DFT results

| Formula | Space group | System | Functional | Remark | Result |
|---|---|---|---|---|---|
| theta-Al₂O₃ | - | Va_Al–Hᵢ pair, charge +1, spin 3/2, on the Al site with 4 O at a mean 1.77 Å, about Cs symmetry, nucleus: Al with 4 O at 1.75 to 1.80 Å, 3.38 Å from the atom with the most spin, mean of 2 alike | r2SCAN on HSE06 geometries | - | quadrupole coupling constant CQ(²⁷Al) -8.11 MHz; local spin population from Voronoi analysis -0.003 electrons |
| monoclinic HfO₂ | P2₁/c | point defect Wᵢ, overall spin moment 1 μB when the defect charge is +1, 0 μB when it is 0 | r²SCAN | the spin is unsure; such energies were too low in their lab check | photon energy of vertical emission on electron capture at charge +1, if radiative 0.18 eV; vertical excitation energy from the defect level to the CBM, initial charge state 0 1.80 eV |